At the vdW-DF-cx level, CaLaIrNi intermetallic (space group Amm2, #38) shows a ΔE_f of -0.37 eV atom⁻¹.

According to DFT (r2SCAN), SrCaSCl2 (space group P2/m, #10) (remark: doubtful: it includes the strain energy of another functional's geometry) has a ΔE_f of -2.62 eV atom⁻¹.

According to BLYP, HfV2N (hafnium vanadium nitride) (space group Cmmm, #65) has a ΔE_f of -0.85 eV atom⁻¹.

According to r2SCAN+D3(BJ), InGa3S4 (indium gallium sulfide) (space group R3m, #160) has a ΔE_f of -0.77 eV atom⁻¹.

At the DFT-PBEsol level, Pb2LaTaO6 (lead lanthanum tantalum oxide) (space group R-3, #148) shows a ΔE_f of -2.39 eV atom⁻¹.

According to r2SCAN+rVV10, RhAgCu2 intermetallic (space group Pmm2, #25) (remark: doubtful: it includes the strain energy of another functional's geometry) has a ΔE_f of 0.15 eV atom⁻¹.

According to DFT-PBEsol, Ga5Al3Sb6As2 (space group Cm, #8) has a ΔE_f of -0.17 eV atom⁻¹.

According to DFT-PBEsol, Pb4MgSe2Te3 (space group I4mm, #107) has a ΔE_f of -0.50 eV atom⁻¹.

At the SCAN+rVV10 level, Sc4Ir3 (space group R-3m) (remark: doubtful: it includes the strain energy of another functional's geometry) shows a ΔE_f of -1.05 eV atom⁻¹.

According to optB86b-vdW, SrCo4P3 (strontium cobalt phosphide) (space group P4/mmm, #123) (remark: doubtful: it includes the strain energy of another functional's geometry) has a ΔE_f of -0.77 eV atom⁻¹.

According to hybrid DFT (HSE06), Ba3Pb5O8 (barium lead oxide) (space group I4mm, #107) (remark: doubtful: it includes the strain energy of another functional's geometry) has a ΔE_f of -1.61 eV atom⁻¹.

According to DFT (r2SCAN), LaY4ScO9 (lanthanum yttrium scandium oxide) (space group Cm, #8) has a ΔE_f of -3.81 eV atom⁻¹.

According to PET-OMAD-S+D3(BJ) (machine-learned potential), H4NI (space group P4/nmm) has a ΔE_f of -0.65 eV atom⁻¹. In experiments on H4NI (Fm-3m), the formation enthalpy is -201.4 kJ/mol (298 K).

At the WC level, RuCuAl2 (space group P4/mmm) shows a ΔE_f of -0.50 eV atom⁻¹.

At the r2SCAN+rVV10 level, Sc2InSe (scandium indium selenide) (space group R3m, #160) (remark: doubtful: it includes the strain energy of another functional's geometry) shows a ΔE_f of -1.11 eV atom⁻¹.

According to DFT (LDA), Ta4RhSi (tantalum rhodium silicide) (space group I422, #97) has a ΔE_f of -0.44 eV atom⁻¹.

At the AM05 level, Sc2Ag intermetallic (space group I4/mmm, #139) shows a ΔE_f of -0.15 eV atom⁻¹.

According to DFT (r2SCAN), Sc2In2AlN5 (scandium indium aluminum nitride) (space group R-3m, #166) (ordered, space group R-3m, 25% unlike pairs) has a ΔE_f of -1.07 eV atom⁻¹.

According to DFT-PBEsol, FeCoSn intermetallic (space group P63/mmc, #194) has a ΔE_f of 0.06 eV atom⁻¹.

At the vdW-DF-cx level, PbHg2STe2 (space group P3m1, #156) shows a ΔE_f of -0.25 eV atom⁻¹.

At the DFT-PBEsol level, CsFeF6 (cesium iron fluoride) (space group R-3m, #166) shows a ΔE_f of -2.17 eV atom⁻¹.

At the SevenNet-0 (machine-learned potential) level, BaSiAs2O8 (space group C2/m) shows a ΔE_f of -1.98 eV atom⁻¹.

According to hybrid DFT (HSE06), Ag2FeCuAs2O8 (space group P-4, #81) (remark: doubtful: it relaxed to a cell whose proportions differ from the given one's by over 8%) has a ΔE_f of -1.03 eV atom⁻¹.

At the vdW-DF2 level, Y3Pd2Al7 intermetallic (space group R-3m, #166) shows a ΔE_f of -0.69 eV atom⁻¹.

At the DFT (r2SCAN) level, ZrPt2In intermetallic (space group Pm-3m, #221) shows a ΔE_f of -0.87 eV atom⁻¹.

At the PET-OMAD-S (machine-learned potential) level, Cu2SiP2 (space group I-42d, #122) shows a ΔE_f of -0.11 eV atom⁻¹.

According to DFT-PBEsol, Rb2Na2Li2SbP (space group Pm, #6) has a ΔE_f of -0.40 eV atom⁻¹.

According to SevenNet-0+D3(BJ) (machine-learned potential), CFN (space group I4mm, #107) has a ΔE_f of -0.20 eV atom⁻¹.

According to DFT-PBEsol, Cs2VI5Br (space group I4mm, #107) (remark: doubtful: it relaxed to a cell whose proportions differ from the given one's by over 8%) has a ΔE_f of -1.18 eV atom⁻¹.

At the DFT (r2SCAN) level, RbNaAuBr4 (space group Pmmm) shows a ΔE_f of -1.24 eV atom⁻¹.

At the DFT (r2SCAN) level, BiSb3S3Te3 (space group Imm2, #44) shows a ΔE_f of 0.05 eV atom⁻¹.

At the DFT-PBEsol level, IrCo2NiAl4 intermetallic (space group R-3m, #166) shows a ΔE_f of -0.70 eV atom⁻¹.